First-principles data

r²SCAN gives a-Al2O3-ZrO2-HfO2-SiO2 (31.7 mol% ZrO2, 15.8 mol% HfO2 and 8.6 mol% SiO2, balance Al2O3) (remark: a learned potential made the glass) a static dielectric constant of 12.378.
r²SCAN predicts that amorphous In63Zn22Hf8Sn7 oxide (remark: a learned potential made the glass) has a static dielectric constant of 16.530.
r²SCAN gives a-La2O3-HfO2 (42.9 mol% La2O3, balance HfO2) (remark: a learned potential made the glass) a static dielectric constant of 22.961.
r²SCAN+rVV10 gives a-Se65Te28As7 (remark: a learned potential made the glass) a static dielectric constant of 22.9.
r²SCAN predicts that a-La2O3-TiO2 (47.1 mol% La2O3, balance TiO2) (remark: a learned potential made the glass) has a static dielectric constant of 22.375.
r²SCAN predicts that a-ZnO-ZrO2-In2O3 (22.9 mol% ZrO2 and 4.2 mol% In2O3, balance ZnO) (remark: a learned potential made the glass) has a static dielectric constant of 16.189.
r²SCAN predicts that a-SiO2-B2O3-TiO2-Al2O3 (19.4 mol% B2O3, 17.5 mol% TiO2 and 5.6 mol% Al2O3, balance SiO2) (remark: a learned potential made the glass) has a static dielectric constant of 4.964.
r²SCAN predicts that a-In2O3-ZnO-WO3 (32.1 mol% ZnO and 15.3 mol% WO3, balance In2O3) (remark: a learned potential made the glass) has a static dielectric constant of 17.133.
r²SCAN gives a-Al2O3-HfO2-SiO2 (27.9 mol% HfO2 and 17.1 mol% SiO2, balance Al2O3) (remark: a learned potential made the glass) a static dielectric constant of 9.118.
r²SCAN predicts that amorphous Si88Ti7Al5 oxide (remark: a learned potential made the glass) has a static dielectric constant of 4.273.
r²SCAN gives amorphous MgO/Al2O3-doped HfO2 (10.3 mol% MgO and 2.6 mol% Al2O3) (remark: a learned potential made the glass) a static dielectric constant of 18.776.
r²SCAN predicts that a-Ta2O5-ZrO2-GeO2 (25 mol% Ta2O5 and 25 mol% GeO2, balance ZrO2) (remark: a learned potential made the glass) has a static dielectric constant of 16.792.
r²SCAN predicts that a-Si0.79Sr0.14Ba0.07O1.42N0.25 (remark: a learned potential made the glass) has a static dielectric constant of 6.868.
r²SCAN predicts that amorphous Si23Ge13Te35Se29 (remark: a learned potential made the glass) has a static dielectric constant of 10.477.
r²SCAN gives a-SiO2-Y2O3-B2O3 (20.1 mol% Y2O3 and 14.1 mol% B2O3, balance SiO2) (remark: a learned potential made the glass) a static dielectric constant of 7.313.
r²SCAN gives a-Al2O3-TiO2-Sc2O3 (37.1 mol% Al2O3 and 5.7 mol% Sc2O3, balance TiO2) (remark: a learned potential made the glass) a static dielectric constant of 16.511.
r²SCAN gives amorphous P2O5/MgO-doped SiO2 (15.6 mol% P2O5 and 9.2 mol% MgO) (remark: a learned potential made the glass) a static dielectric constant of 4.077.
r²SCAN gives a-B0.41N0.37H0.22 (2.014 g/cm3) (remark: a learned potential made the glass) a static dielectric constant of 5.783.
r²SCAN predicts that amorphous Ta2O5-doped HfO2 (13.6 mol% Ta2O5) (remark: a learned potential made the glass) has a static dielectric constant of 20.407.
r²SCAN gives amorphous La2O3/Y2O3-doped HfO2 (6.6 mol% La2O3 and 3.3 mol% Y2O3) (remark: a learned potential made the glass) a static dielectric constant of 20.298.
r²SCAN predicts that a-SnO2-Ga2O3-SiO2-HfO2 (23.3 mol% SiO2, 16.3 mol% Ga2O3 and 8.1 mol% HfO2, balance SnO2) (remark: a learned potential made the glass) has a static dielectric constant of 12.174.
r²SCAN gives amorphous Si43Ca39Al18 oxide (remark: a learned potential made the glass) a static dielectric constant of 8.118.
r²SCAN predicts that amorphous Zn59Sn41 oxide (remark: a learned potential made the glass) has a static dielectric constant of 14.648.
r²SCAN predicts that a-Zn0.55In0.45O1.225 (remark: a learned potential made the glass) has a static dielectric constant of 14.153.
r²SCAN gives a-HfO2-Ta2O5-Nb2O5-Al2O3 (14 mol% Ta2O5, 8.3 mol% Nb2O5 and 5.1 mol% Al2O3, balance HfO2) (remark: a learned potential made the glass) a static dielectric constant of 20.943.
r²SCAN predicts that amorphous SrO-doped HfO2 (24 mol% SrO) (remark: a learned potential made the glass) has a static dielectric constant of 17.336.
r²SCAN predicts that amorphous In2O3/Al2O3-doped SnO2 (13 mol% In2O3 and 10.5 mol% Al2O3) (remark: a learned potential made the glass) has a static dielectric constant of 15.480.
r²SCAN gives amorphous B58Mg42 oxynitride with 28% N (remark: a learned potential made the glass) a static dielectric constant of 7.585.
r²SCAN predicts that a-In2O3-ZnO-SiO2 (31.6 mol% In2O3 and 15.8 mol% SiO2, balance ZnO) (remark: a learned potential made the glass) has a static dielectric constant of 14.025.
r²SCAN predicts that a-Si0.45Al0.3B0.25O1.28N0.3 (remark: a learned potential made the glass) has a static dielectric constant of 5.438.
r²SCAN gives amorphous Si68B32 oxide (remark: a learned potential made the glass) a static dielectric constant of 3.588.
r²SCAN gives a-In0.77Ga0.17Sn0.06O1.53 (remark: a learned potential made the glass) a static dielectric constant of 15.903.